Q: What does r²SCAN give for ZnPt₈B₂ (space group C2/m)?
A: The shortest Pt–B bond length is 2.05 Å and the shortest Pt–Zn bond length is 2.65 Å.

Task: estimate the HSE result for PtMnBiO₆ (space group P4₂nm).
Answer: computed lowest direct bandgap 1.03 eV

Q: What does r2SCAN+rVV10 shifted to the HSE06 gap give for SrCdGeSe4 (space group Ama2)?
A: The computed absorption onset relative to the band gap is 0.70 eV, the energy at which direct absorption first reaches 10 per micrometre is 3.38 eV, the α_direct at λ = 589 nm is 0.00 per μm and the η_max of an ideal 0.5 μm thick solar cell (direct transitions only) is 4.7 %.

Task: estimate the r2SCAN+U result for CoMg₃₀SrO₃₂ (space group P4/mmm).
Answer: formation energy from the elements -2.9 eV/atom

Q: What does HSE give for PbPdSi(P2O7)2 (space group P21/m)?
A: The computed lowest direct bandgap is 4.21 eV, the computed E_gap with SO coupling is 4.00 eV and the computed SOC-corrected minimum direct gap is 4.20 eV.

Q: What does r²SCAN give for CaBa₄B₃N₆ (space group Im3̄m)?
A: The DOS at E_F is 0.71 per eV per atom.

Q: What does r2SCAN+rVV10 give for Y₃BBi (space group Pm3̄m)?
A: The shortest Y–B bond length is 2.51 Å and the shortest Y–Bi bond length is 3.55 Å.

Q: What does r²SCAN give for Al₅Pd₂Zr (space group I4/mmm)?
A: The optical absorption per unit volume of a small spherical particle in water between 400 and 700 nm is 12 μm²/μm³ and the optical absorption per unit volume of a small spherical particle in water between 700 and 1350 nm is 4.2 μm²/μm³.